Computed values

| compound | space group | system | functional | remark | result |
|---|---|---|---|---|---|
| tetragonal ordered Ge0.25Si0.75 | P-4m2 | +1.5% biaxial (001) strain at constant perpendicular cell length | sX-LDA | - | theoretical band gap 0.7 eV |
| WPdNi4 | F-43m | - | r2SCAN+rVV10 | - | near-Fermi-level density of states (DOS, window half-width ≈ 0.2 eV) 0.784 states/eV per atom |
| orthorhombic BaPdIn2 | Cmcm | - | PBEsol | without LO-TO splitting | ω_max(Γ) 162 1/cm |
| trigonal In2B4As3Sb3 | P3m1 | - | PBEsol | - | near-Fermi-level density of states (DOS, window half-width ≈ 0.4 eV) 0.133 states/eV per atom; modulus of rigidity (Hill average) 41.63 GPa; Hill Young's modulus EH 106.6 GPa; elastic constant C11 140.5 GPa; elastic constant C12 41.05 GPa; elastic constant C13 44.41 GPa |